Simulation summary

α-W(110) on rhombohedral MgCN2(01-12) | r²SCAN+rVV10 (remark: this method failed a lab check: work of separation) | ideal work of separation 1.08 J m⁻²
Al3Ta gate on a-Al2O3 | r2SCAN meta-GGA (remark: a learned potential made the glass; this method failed a lab check: effective work function on HfO₂) | EWF 3.68 eV
Fm-3m NaBr(100) on P-4m2 InGaP2(100) [zincblende (110)] | r²SCAN+rVV10 with HSE06 band edges | valence band offset ΔEv (positive if lower in InGaP2) -2.00 eV | conduction band offset ΔEc (positive if lower in InGaP2) 1.56 eV
face-centered cubic Ag(111) on β-K2SO4(100) | r²SCAN+rVV10 (remark: this method failed a lab check: work of separation) | ideal work of separation 0.278 J m⁻²
cubic NdSe(100) on zinc-blende ZnTe(100) | r²SCAN+rVV10 | shortest nearest-neighbor distance across the interface 3.04 Å | interface dipole (ID) -1.56 eV
2D heterostructure ZrSe2/W0.5Mo0.5S2 | r²SCAN+rVV10 with HSE06 band edges (remark: this method failed a lab check: barrier for holes) | valence band offset ΔEv (positive if lower in ZrSe2) -0.0796 eV
LaScO3(001)/TiN(001) interface | r²SCAN+rVV10 | separation between the metal and substrate slabs 2.07 Å
cubic Fe(110) on fcc Au(110) | r²SCAN+rVV10 | ideal work of separation 3.54 J m⁻² | shortest nearest-neighbor distance across the interface 2.58 Å | Φ(Fe) − Φ(Au) -0.185 eV